Calculations on a Zn atom (bonded to 4 O; 3.70 Å from the defect) at an O vacancy (charge 0; the missing O was bonded to 2 In and 2 Zn; nearest metals Zn at 1.7 Å, In at 1.8 Å, In at 2.1 Å, Zn at 2.3 Å and Zn at 3.0 Å) in amorphous indium-zinc oxide (1:1 In:Zn) with DFT (r2SCAN) (remark: such values missed their lab check; a learned potential made the glass) yield a QCC C_Q for Zn-67 of 23.5 MHz and an electric-field-gradient (EFG) asymmetry η of 0.53. With HSE06 on r2SCAN geometries, we obtain for a Zn atom (bonded to 4 O; to 5 O without the defect; 2.56 Å from the defect) at an O vacancy holding two H (charge +2; as one H on metal and a hydroxyl; the missing O was bonded to 4 Zn; nearest metals Zn at 1.7 Å, Zn at 2.0 Å, Zn at 2.2 Å, Zn at 2.6 Å and In at 3.1 Å) in amorphous indium-zinc oxide (1:5 In:Zn) (remark: such values missed their lab check; a learned potential made the glass; includes a lasting rearrangement of the glass) a QCC C_Q for Zn-67 of -24.3 MHz. With LAK on r2SCAN geometries, we obtain for a Zn atom (bonded to 4 O at 1.92 to 2.07 Å) in amorphous oxide with a metal composition of In:Ga:Zn = 1:3:6 (sample 7, generated by quenching, no defect introduced) (remark: such values missed their lab check; a learned potential made the glass) a QCC C_Q for Zn-67 of 25.4 MHz. With DFT (r2SCAN), we obtain for a Zn atom (bonded to 4 O; 3.87 Å from the defect) at interstitial H (charge -1; as H on metal; nearest metals Zn at 1.7 Å, Zn at 1.7 Å, Zn at 2.6 Å, Zn at 2.7 Å and Zn at 2.9 Å) in amorphous indium-zinc oxide (1:2 In:Zn) (remark: such values missed their lab check; a learned potential made the glass; usually not the lowest form at this charge; includes a lasting rearrangement of the glass) a QCC C_Q for Zn-67 of -24.9 MHz and an electric-field-gradient (EFG) asymmetry η of 0.59. Calculations on a Zn atom (bonded to 4 O; 2.64 Å from the defect) at interstitial H (charge +1; as a hydroxyl; nearest metals Zn at 2.3 Å, Ga at 2.6 Å, Ga at 2.6 Å, Zn at 2.6 Å and Zn at 2.7 Å) in amorphous gallium-zinc oxide (1:1 Ga:Zn) with HSE06 on r2SCAN geometries (remark: such values missed their lab check; a learned potential made the glass) yield a QCC C_Q for Zn-67 of 26.3 MHz. With LAK on r2SCAN geometries, we obtain for a Zn atom (bonded to 5 O at 1.99 to 2.27 Å) (the higher in coupling of 2 such) in amorphous oxide with a metal composition of In:Ga:Zn = 5:1:6 (sample 6, generated by quenching, no defect introduced) (remark: such values missed their lab check; a learned potential made the glass) a QCC C_Q for Zn-67 of 14.4 MHz. With DFT (r2SCAN), we obtain for a Zn atom (with a share of the trapped electrons; neighbours O at 2.03 and 2.10 Å; H at 1.58 Å; nearest metal Zn at 2.66 Å; 1.28 Å from the defect) at an O vacancy holding one H (charge -1; as H on metal; the missing O was bonded to 1 In and 3 Zn; nearest metals Zn at 1.3 Å, In at 2.0 Å, Zn at 2.1 Å, Zn at 2.3 Å and Zn at 3.1 Å) in amorphous indium-zinc oxide (1:3 In:Zn) (remark: such values missed their lab check; a learned potential made the glass; it may ionize in a larger cell; metals trap two of the electrons, and in HSE06 such forms are almost never as stable as charge +1) a QCC C_Q for Zn-67 of -26.3 MHz and an electric-field-gradient (EFG) asymmetry η of 0.76. Calculations on a Zn atom (bonded to 4 O; to 5 O without the defect; 3.80 Å from the defect) at an O vacancy (charge 0; the missing O was bonded to 1 Ga and 3 Zn; nearest metals Zn at 1.2 Å, Ga at 1.4 Å, Zn at 3.0 Å, Zn at 3.2 Å and Ga at 3.2 Å) in amorphous In-Ga-Zn oxide (In:Ga:Zn = 1:3:2) with HSE06 on r2SCAN geometries (remark: such values missed their lab check; a learned potential made the glass; includes a lasting rearrangement of the glass) yield a QCC C_Q for Zn-67 of 28.8 MHz. With LAK on r2SCAN geometries, we obtain for a Zn atom (bonded to 4 O at 1.94 to 2.05 Å) in amorphous indium-zinc oxide (5:1 In:Zn) (sample 6, generated by quenching, no defect introduced) (remark: such values missed their lab check; a learned potential made the glass) a QCC C_Q for Zn-67 of -21.1 MHz. Calculations on a Zn atom (with a share of the trapped electrons; neighbours O at 1.95, 2.23 and 2.27 Å; nearest metal Ga at 2.40 Å; 1.78 Å from the defect) at an O vacancy with one H 2.7 Å away (charge -1; as H on metal; the missing O was bonded to 1 Ga and 2 Zn; the metals nearest to the vacant site are Ga at 1.4 Å, Zn at 1.8 Å, Ga at 2.9 Å, Zn at 3.4 Å and Ga at 3.7 Å) in amorphous InGaZnO4 of low density (5.53 g/cm³) with DFT (r2SCAN) (remark: such values missed their lab check; a learned potential made the glass; metals trap two of the electrons, and in HSE06 such forms are almost never as stable as charge +1) yield a QCC C_Q for Zn-67 of -36.8 MHz and an electric-field-gradient (EFG) asymmetry η of 0.14. With LAK on r2SCAN geometries, we obtain for a Zn atom (bonded to 5 O; 3.77 Å from the defect) at an O vacancy with one H 2.6 Å away (charge -1; as H on metal; the missing O was bonded to 3 In and 1 Zn; the metals nearest to the vacant site are Ga at 1.7 Å, In at 1.7 Å, In at 2.5 Å, In at 2.9 Å and Zn at 3.2 Å) in amorphous oxide with a metal composition of In:Ga:Zn = 4:1:1 (remark: such values missed their lab check; a learned potential made the glass; metals trap two of the electrons, and in HSE06 such forms are almost never as stable as charge +1) a QCC C_Q for Zn-67 of 14.8 MHz. Calculations on a Zn atom (bonded to 3 O; 3.52 Å from the defect) at interstitial H (charge -1; as a hydroxyl; nearest metals Zn at 2.3 Å, Zn at 2.4 Å, Zn at 2.4 Å, Zn at 2.7 Å and Ga at 2.9 Å) in amorphous Ga-Zn oxide (Ga:Zn = 1:2) with DFT (r2SCAN) (remark: such values missed their lab check; a learned potential made the glass; it may ionize in a larger cell; metals trap two of the electrons, and in HSE06 such forms are almost never as stable as charge +1; includes a lasting rearrangement of the glass) yield a QCC C_Q for Zn-67 of 52.9 MHz and an electric-field-gradient (EFG) asymmetry η of 0.38.